First-principles data

Within PBEsol, gallium-doped wurtzite Al<sub>0.75</sub>Sc<sub>0.25</sub>N (16.7% of cation sites) (stress-free, one quasi-random Al28Sc12Ga8N48 cell, single domain) (remark: not checked against measurements) is found to have a 33 component of the piezoelectric stress tensor e of 2.09 C/m², a 31 component of the piezoelectric stress tensor e of -0.69 C/m², a 15 component of the piezoelectric stress tensor e of -0.29 C/m² and a piezoelectric stress constant e<sub>31</sub>,f of a clamped thin film of -1.77 C/m².
Within CCSD(T)//ωB97X-D3(BJ), the gas-phase dissociative ionization e⁻ + SeMe(CF3) → SeMe + CF3⁺ + 2 e⁻ (remark: not checked against measurements) is found to have a thermochemical threshold E<sub>th</sub>(0 K) of 11.81 eV.
The reaction MoCl5 → MoCl4* + Cl* at a full inhibitor layer of HCOOH (bound by HCOOH → CHO2* + ½ H2; 7.2 per nm²) on clean Mo(110) surface (1.54 nm² cell, gas at 10 Pa) was studied in transition-state theory on optB88-vdW//r²SCAN+rVV10 (remark: not checked against measurements; each molecule is taken to wait as the bound ion; the adsorbed precursor is ionized, so this holds only at about one per cell; the inhibitors move aside, over an unknown barrier; with estimated vibrations), where its common logarithm of the forward reaction rate coefficient (per second, from the adsorbed state) at 400 °C equals -5.2.
The reaction Ru(tmm)(CO)2* + H2 → Ru(tmm)(CO)2(H2) (which leaves the surface) on amorphous Si3N4 with 4.3 NH2 and 4.3 NH per nm², carrying the product of Ru(tmm)(CO)3 → Ru(tmm)(CO)2* + CO (1.16 nm² cell, gas at 10 Pa) was studied in transition-state theory on optB88-vdW//r²SCAN+rVV10 (remark: not checked against measurements; its edge-sharing tetrahedra may be unusually reactive; one patch of a glass that a learned potential made; the slab has a lower form), where its E<sub>a</sub>,des of the gaseous product at 250 °C (Arrhenius) equals 0.70 eV and its log10 of the first-order rate constant for desorption of the gaseous product in s⁻¹ at 250 °C equals 11.0.
Within ωB97M-V//ωB97X-D3(BJ), gaseous InMe(NH2)2 (name: diamido(methyl)indium) (remark: not checked against measurements) is found to have a VIE of 8.79 eV, an adiabatic electron affinity (AEA) of 0.26 eV and a vertical detachment energy (VDE) of the anion of 1.08 eV.
a free-standing (100) slab of polar orthorhombic (Pca21) ZrO<sub>2</sub> with 8 cation layers (polar axis c, bare) was studied in one-shot HSE06 on r²SCAN+rVV10 orbitals and geometries (remark: this method missed its lab check; the k-mesh can miss a band edge), where its mean bulk-based ionization potential (IP) of the top and bottom surfaces equals 8.54 eV.
Within r²SCAN, a Ga atom (bonded to 4 O; 2.98 Å from the defect) at interstitial H (charge +1; as a hydroxyl; nearest metals Zn at 2.4 Å, Zn at 2.6 Å, In at 2.7 Å, Ga at 3.0 Å and In at 3.0 Å) in non-crystalline InGaZnO<sub>4</sub> formed by cooling at 270 kelvin per picosecond (remark: such values missed their lab check; a learned potential made the glass; includes a lasting rearrangement of the glass) is found to have a ⁷¹Ga quadrupolar coupling constant C_Q of -22.3 MHz and an electric field gradient asymmetry parameter of 0.56.
Within B2GP-PLYP-D3(BJ)//ωB97X-D3(BJ), the gas-phase dissociative electron attachment e⁻ + RuH(CO)3 → Ru(CO)3⁻ + H (remark: not checked against measurements) is found to have a thermochemical threshold E<sub>th</sub>(0 K) of 0.33 eV.
Within HSE06-D3(BJ)//r²SCAN+rVV10, the reaction NH3(g) → NH2* + H* (dissociative adsorption) at neighbouring atoms of two dimers in one row (bare Si and bare Si) on clean Si(001)-2×1 (2.36 nm² cell) (remark: not checked against measurements) is found to have an E<sub>ads</sub> before reaction (negative = bound) of -1.65 eV.
interstitial H near the interface of amorphous HfO2 on amorphous InGaZnO4 (5.4 Å into the amorphous InGaZnO4 from interface 2, bonded to 1 O at charge +1, bonded to 1 O at charge -1) was studied in r²SCAN (remark: one site in one model; one charge is only metastable; the glass itself may hold the carrier; the H stays a proton, with its electrons on the stack's own atoms; its depth differs with its charge; the same calculation in HSE06 missed its lab check), where its defect level (+1/-1) above E<sub>V</sub> of a-InGaZnO<sub>4</sub> equals 2.40 eV.
Within rev-vdW-DF2//r²SCAN+rVV10, the reaction MoO2Cl2 → MoO2Cl* + Cl* on clean Ru(10-10) surface (0.92 nm² cell) (remark: not checked against measurements; its electronic state is in doubt; r2SCAN+rVV10's magnetism here may be an artefact; the path is probably at a poor site) is found to have a reaction energy from the separated reactants to the adsorbed products of -4.05 eV.
Within r²SCAN+rVV10, vacancy-compensated Ca-doped Pca2₁ HfO<sub>2</sub>, Ca on 6.25% of cation sites and vacancies on 3.12% of O sites ((111) film at 0% biaxial strain, one quasi-random Hf30Ca2O62 cell) is found to have a mean net Bader charge of Ca of 1.58 e, a mean net Bader charge of Hf of 2.72 e and a mean net Bader charge of O of -1.37 e.
the second intermediate in the aqueous cleavage of the Zn-O bond of Zn(OH)(H2O)2-OSn(OH)3 (a cluster model of an oxide of In, Ga, Zn or Sn, such as IGZO or ITO) by HF2⁻ (3 further explicit waters, etchant at 1 mol/L, a path on which the metal first binds the new group; at this point: with the bond whole and a new group other than water on the metal) was studied in ωB97M-V/SMD//B3LYP-D4, where its Wiberg bond index of the Zn–O bond to the leaving group equals 0.16, its IAO atomic charge at the Zn centre equals 1.58 e and its intrinsic atomic orbital (IAO) charge of the departing oxygen equals -0.99 e.
the CHCN + H⁺ + 2e⁻ channel in the electron ionization of gas-phase CH<sub>2</sub>CN (parent molecule: cyanomethyl radical) was studied in CCSD(T)//ωB97X-D3(BJ) (remark: not checked against measurements), where its thermochemical threshold E<sub>th</sub>(0 K) equals 18.05 eV.
The band of the bend of CH bonded to two C and Hf (the 2nd highest in wavenumber of 6 such; one mode per cell) at the reacting site after the step O-Hf(C5H5)(NMe2)2* → O-HfH(C5H5)(NMe2)* + MeN=CH2 (earlier: HfCp(NMe2)3 binds at O-H and loses NMe2 as HNMe2) on alpha-cristobalite SiO<sub>2</sub> (101) surface carrying 4.9 × 10¹⁴ single silanols/cm² (1.6 nm² cell) was studied in rev-vdW-DF2 (remark: such values missed their lab check in r2SCAN+rVV10; the product may have lower forms), where its harmonic vibrational frequency equals 1237 1/cm.
Within r²SCAN+rVV10//rev-vdW-DF2, gaseous Zn2(C10H24N3O)2(Et)2 in the saturated vapor over solid Zn2(C10H24N3O)2(Et)2 (C10H24N3O has SMILES CN(C)CC([O-])(CN(C)C)CN(C)C) (molecular crystal, space group P-1, 1 formula unit per primitive cell) (remark: the same calculation in rev-vdW-DF2 missed its lab check on differences between like compounds; melting and decomposition are ignored) is found to have an equilibrium mole fraction at the temperature corresponding to a vapor pressure of 1 mmHg of 0.0087.
Within transition-state theory on r²SCAN+rVV10, an isolated Cu adatom on the bare TiC(100) surface (remark: this method missed its lab check on barriers) is found to have a surface-diffusion hop rate per path, lowest-barrier direction, 25 °C of 2.9e+08 s⁻¹, a surface-diffusion hop rate per path, lowest-barrier direction, 100 °C of 1.3e+09 s⁻¹, a surface-diffusion hop rate per path, lowest-barrier direction, 250 °C of 7.8e+09 s⁻¹ and a surface-diffusion hop rate per path, lowest-barrier direction, 400 °C of 2.1e+10 s⁻¹.
the gas-phase dissociation S2 → S + S (parent molecule: disulfur) was studied in B2GP-PLYP-D3(BJ)//ωB97X-D3(BJ) (remark: not checked against measurements), where its bond strength (BDE, 0 K) equals 4.35 eV.
Within optB88-vdW//rev-vdW-DF2, the reaction SiO* → O* + Si* on Ru/Si-terminated CsCl-type RuSi(110) (remark: the same calculation in rev-vdW-DF2 missed its lab check) is found to have a saddle-point energy with respect to the gaseous reactant of -1.05 eV.
SiCl<sub>4</sub> on fluorinated α-Al<sub>2</sub>O<sub>3</sub>(1-102), terminal F density 8.2 nm⁻², bridging F density 8.2 nm⁻² (coverage 0.82 per nm², intact) was studied in ωB97M-V//r²SCAN+rVV10 (remark: not checked against measurements; the surface is metastable, as it has a lower form; at best metastable, as a reacted form is lower in r2SCAN+rVV10), where its binding energy to the surface (negative if bound) equals -1.34 eV.
the dissociation of gaseous TaS into Ta and S atoms was studied in r²SCAN-D4//ωB97X-D3(BJ) (remark: not checked against measurements; includes a large, rough spin-orbit shift; a ground state's spin is unsure; an atom's spin-orbit lowering may be too small), where its bond strength (BDE, 0 K) equals 5.56 eV.
the reaction CoF<sub>3</sub>(g) + e⁻ → CoF<sub>2</sub>⁺(g) + F(g) + 2e⁻ was studied in PBE0-D3(BJ)//ωB97X-D3(BJ) (remark: not checked against measurements), where its thermochemical threshold E<sub>th</sub>(0 K) equals 14.02 eV.
Within r²SCAN, an O atom (bonded to 1 In and 2 Ga; to 2 In and 2 Ga without the defect; 3.32 Å from the defect) at interstitial H (charge -1; as H on metal; nearest metals Ga at 1.7 Å, In at 2.0 Å, Ga at 3.3 Å, In at 3.3 Å and In at 3.4 Å) in amorphous In-Ga-O with In:Ga = 1:1 (remark: not checked against measurements; a learned potential made the glass; usually not the lowest form at this charge; without the cell's charged background, about 0.2 eV higher per unit of positive charge; with the core hole its sign may differ) is found to have an O 1s XPS binding energy shift (initial-state approximation) referenced to the mean of all O sites in the defect-free film of -0.22 eV and an O 1s binding energy shift without final-state effects, relative to the same atom in the absence of the defect of -0.14 eV.
Within r²SCAN, a nitrogen-for-arsenic substitution paired with the hydrogen interstitial (N<sub>As</sub>–H<sub>i</sub>) in GaAs (gallium arsenide) (charge +1, C3v symmetry, local vibrational mode: the highest of 4, mainly a stretch of N-H) is found to have a harmonic frequency of 3320 1/cm, a harmonic vibrational frequency (64-site supercell, single k-point) of 3342 1/cm, a harmonic vibrational frequency of the deuterated defect (H → D) of 2424 1/cm and a harmonic LVM frequency (defect nitrogen as ¹⁵N instead of ¹⁴N) of 3312 1/cm.
The (111) surface of TiAl in P4/mmm (L10 structure, 16.2 Å slab, relaxed in the 1×1 cell, cut between atomic planes 2.31 Å apart, with Ti and Al outermost on both sides, for the Al atom 2.38 Å below the outermost atom) was studied in r²SCAN (remark: r2SCAN probably overstates the clean faces' magnetism), where its outward displacement from the ideal bulk position equals 0.01 angstrom, its in-plane displacement from the bulk position equals 0.01 angstrom, its Bader charge equals -0.72 e, its d<sub>min</sub>(Al-Ti) equals 2.796 angstrom and its magnetic moment on the atom equals 0.01 μB.
Within r²SCAN on HSE06 geometries, the carbon interstitial (C<sub>i</sub>) in monoclinic HfO<sub>2</sub> (charge +1, spin 1/2, about C1 symmetry, nucleus: O with 4 Hf at 2.08 to 2.24 Å, 2.54 Å from the atom with the most spin) (remark: in a test radical the isotropic part was over 25% off the all-electron value) is found to have an a<sub>iso</sub>(¹⁷O) of -18.9 MHz and an anisotropic ¹⁷O hyperfine coupling constant b (A∥ = a + 2b) of -3.25 MHz.
the reaction CNH2* → NH2* + C* on Si-terminated HfSi(210) (axes b < c < a) was studied in harmonic transition-state theory on optB88-vdW//rev-vdW-DF2 (remark: the same calculation in rev-vdW-DF2 missed its lab check on barriers), where its log₁₀ of the forward rate constant k<sub>f</sub> (s⁻¹) at 200 °C equals 0.1, its log₁₀ of the forward rate constant k<sub>f</sub> (s⁻¹) at 300 °C equals 2.6 and its log₁₀ of the forward rate constant k<sub>f</sub> (s⁻¹) at 400 °C equals 4.4.
Within r²SCAN, the magnesium interstitial (Mg<sub>i</sub>) in cubic BP (charge +2) is found to have an isotropic on-site force constant of Mg of 21.2 eV/Å².
CH<sub>3</sub>C(CH<sub>2</sub>)NH adspecies on the Si termination of NiSi<sub>2</sub>(111) was studied in rev-vdW-DF2, where its Bader charge on the adsorbate (net) equals -0.72 e, its work-function difference between the surface with and without the adsorbate, one adsorbate per 1.15 nm² equals -0.95 eV and its upper end of the adsorbate's harmonic vibrational spectrum equals 3367 1/cm.
Within transition-state theory on optB88-vdW//r²SCAN+rVV10, MoOF4 adsorbed on a full inhibitor layer of butanethiol (bound by BuSH → C4H9S* + ½ H2; 5.6 per nm²), less one molecule per cell, on clean TiN(100) surface (1.78 nm² cell) (remark: not checked against measurements; it binds more strongly between the inhibitors; the adsorbed precursor is ionized, so this holds only at about one per cell; the reference layer relaxed to a lower form; with estimated vibrations) is found to have an activation energy of non-dissociative desorption at 400 °C (Arrhenius) of 0.73 eV, a log10(k<sub>des</sub>/s⁻¹) for molecular desorption at 250 °C of 8.8, a log10(k<sub>des</sub>/s⁻¹) for molecular desorption at 400 °C of 10.4 and a log10(k<sub>des</sub>/s⁻¹) for molecular desorption at 550 °C of 11.4.
Within ωB97M-V//ωB97X-D3(BJ), gaseous ClO3 (name: chlorine trioxide) (remark: not checked against measurements) is found to have a VIE of 12.15 eV, an IP_ad of 11.05 eV, an EA_vert of 3.41 eV and a vertical detachment energy (VDE) of the anion of 4.53 eV.
wurtzite AlN with Hf on 4.17% of the cation sites and C on 4.17% of the anion sites (stress-free, one quasi-random Al46Hf2C2N46 cell) was studied in r²SCAN+rVV10, where its crystal density equals 3.704 g/cc, its effective frequency of polar phonons polarised perpendicular to c equals 668 1/cm and its effective frequency of polar phonons polarized along c equals 545 1/cm.